Calculated properties

magnesium silicon nitride(11$\bar{2}$0) in No. 160, film 4.6 angstroms in thickness by PET-OMat-S (machine-learned potential) → surface energy 1.29 J/m²
ordered Ta$_{0.5}$Nb$_{0.5}$Fe$_{2}$Al(11$\bar{2}$0) in No. 166, film 4.2 angstroms in thickness by DFT (PBEsol) (remark: doubtful) → work function 4.60 eV
Si$_{3}$C$_{5}$ in No. 8, nanosheet, 1L nanosheet by rev-vdW-DF2 (remark: doubtful) → ionization energy 5.06 eV
Pd$_{5}$Ni(10$\bar{1}$0) in No. 164, film 9.6 angstroms in thickness by PET-OMat-S (machine-learned potential) → surface energy 1.50 J/m²